{"formula": "Sn₄Mg₂La₃", "sg": "C2/m", "xc": "r²SCAN", "states at Fermi level with spin-orbit coupling [per eV per atom]": 0.42}
{"formula": "IrCoLa₂N", "sg": "P4/mmm", "xc": "r²SCAN", "states at Fermi level with spin-orbit coupling [per eV per atom]": 0.37, "cohesive energy with spin-orbit coupling [eV/atom]": 5.44}
{"formula": "PtLa₄TeSe₂", "sg": "P2/m", "xc": "r²SCAN+rVV10", "states at Fermi level with spin-orbit coupling [per eV per atom]": 0.65}
{"formula": "ZnPt₃", "sg": "Cmmm", "xc": "r²SCAN", "states at Fermi level with spin-orbit coupling [per eV per atom]": 0.69, "cohesive energy with spin-orbit coupling [eV/atom]": 4.57}